1. H3Cu2O3Cl (R-3m, no. 166), +0.8% biaxial strain in the (10-10) plane: r²SCAN (remark: doubtful: the cell's symmetry or starting geometry may have kept it from a lower structure) mass per unit volume 3.730 g/cm³, minimum first-shell coordination distance d_min of Cu 1.959 Å, maximum distance from Cu to its first-shell neighbors 2.121 Å, out-of-plane strain ε_⊥ for the (10-10) orientation -0.953 %; vs experiment: unstrained H3Cu2O3Cl (paratacamite, R-3m): density 3.74 g/cm³
2. MnP (P63/mmc): r²SCAN (remark: not the ground state) mass per unit volume 5.088 g/cm³, mean nearest-neighbour distance 2.412 Å, lattice parameter a 3.463 Å, unit-cell parameter c 5.399 Å, ⟨d⟩ from the P site to its 6 NNs 2.412 Å; vs experiment: MnP (Pnma): density 5.71 g/cm³
3. SnSiO4 (Cmmm): GGA-PBEsol mass per unit volume 5.860 g/cm³, mean nearest-neighbour distance 1.844 Å, lattice parameter a 6.278 Å, b lattice parameter 6.436 Å, unit-cell parameter c 2.956 Å, ⟨d⟩ from the Si site to its 6 NNs 1.836 Å
4. Ta2Ru2IrCo3 (C2/m, no. 12): GGA-PBEsol mass per unit volume 14.70 g/cm³, mean nearest-neighbour distance 2.635 Å, lattice parameter a 9.096 Å, b lattice parameter 5.325 Å, unit-cell parameter c 5.300 Å, angle β between the conventional lattice vectors a and c 124.8 °
5. Mg3SnO4 (C2/m, no. 12): GGA-PBE mass per unit volume 4.469 g/cm³, mean nearest-neighbour distance 2.127 Å, lattice parameter a 10.37 Å, b lattice parameter 3.070 Å, unit-cell parameter c 6.031 Å, angle β between the conventional lattice vectors a and c 98.16 °
6. SrGa2Zn2 (Imm2, no. 44): GGA-PBE mass per unit volume 5.683 g/cm³, lattice parameter a 4.330 Å, b lattice parameter 4.367 Å, unit-cell parameter c 11.06 Å, Zn-site bond distance averaged over the first neighbor shell 2.619 Å
7. Ba2ZrTiO6 (P4mm, no. 99): GGA-PBEsol mass per unit volume 6.165 g/cm³, mean nearest-neighbour distance 2.138 Å, lattice parameter a 5.741 Å, unit-cell parameter c 4.166 Å, minimum nearest-neighbour distance for Ti 1.816 Å
8. MoC (P63/mmc): r²SCAN mass per unit volume 8.546 g/cm³, mean nearest-neighbour distance 2.205 Å, lattice parameter a 2.916 Å, unit-cell parameter c 5.697 Å, ⟨d⟩ from the C site to its 6 NNs 2.205 Å; vs experiment: MoC (phase not stated): density 8.5 g/cm³ (pycnometry)